## YHf$_{2}$N$_{3}$ [Immm, #71]
r²SCAN+rVV10+SOC results
electronic density of states near the Fermi level (within about 0.4 eV): 0.241 states/eV per atom

## RuCo3Cu4Au [Imm2]
r²SCAN results
electronic density of states near the Fermi level (within about 0.4 eV): 0.629 states/eV per atom
spin polarization ratio near the Fermi energy: -49.94 %
largest atomic spin magnetic moment: 2.043 μB

## Sc$_{8}$CAs$_{3}$S$_{3}$ [R-3m, #166], substitutional Ge on the As site (Ge$_{\mathrm{As}}$), 1 in 6
HISS results
electronic density of states near the Fermi level (within about 0.4 eV): 0.396 states/eV per atom

## Nb$_{3}$V$_{2}$N$_{5}$ [P-6m2, #187]
mBEEF results
electronic density of states near the Fermi level (within about 0.4 eV): 0.181 states/eV per atom